Calculated properties

trigonal PSe (P-3m1, trigonal), +2.25% [11-20] uniaxial strain, lateral dimensions fixed by PET-OMat-S+D3(BJ) (machine-learned potential) -> energy difference ΔE with respect to the unstrained lattice 2.533 meV per atom, uniaxial stress σ (positive in tension) 1.792 GPa
GeSn3S5Se3 (Pm), -0.8% biaxial strain in the (001) plane by PBE+D3(BJ) -> energy difference ΔE with respect to the unstrained lattice 1.358 meV per atom, average in-plane stress (σxx + σyy)/2 (tensile > 0) -1.160 GPa
orthorhombic PdSeS (Pca2_1, orthorhombic), -0.75% equibiaxial strain in (001) by rVV10 -> energy difference ΔE with respect to the unstrained lattice 0.906 meV per atom, average in-plane stress (σxx + σyy)/2 (tensile > 0) -0.908 GPa
rhombohedral ordered Ge1.5Si1.5N4 (R3, rhombohedral), -2.4% equibiaxial strain in (0001) by PET-OMAD-S (machine-learned potential) -> energy difference ΔE with respect to the unstrained lattice 18.55 meV per atom, average in-plane stress (σxx + σyy)/2 (tensile > 0) -12.11 GPa
rhombohedral BaAg2Pb (R-3m, rhombohedral), -2% uniaxial deformation along [0001] by DFT-PBE (remark: doubtful) -> energy difference ΔE with respect to the unstrained lattice 1.306 meV per atom
tetragonal Ga2NAs (P-4m2, tetragonal), +2.25% [001]/[110] shear strain by PBE+D4 -> energy difference ΔE with respect to the unstrained lattice 1.352 meV per atom, shear stress σs 1.400 GPa
cubic STO (Pm-3m, cubic), -3% uniaxial deformation along [001] by rigid-ion Morse (force field) -> energy difference ΔE with respect to the unstrained lattice 6.473 meV per atom, uniaxial stress σ (positive in tension) -5.916 GPa
monoclinic Fe5Co3 (C2/m, monoclinic), -1.2% equibiaxial strain in (001) by DFT-PBEsol (remark: doubtful) -> energy difference ΔE with respect to the unstrained lattice 4.404 meV per atom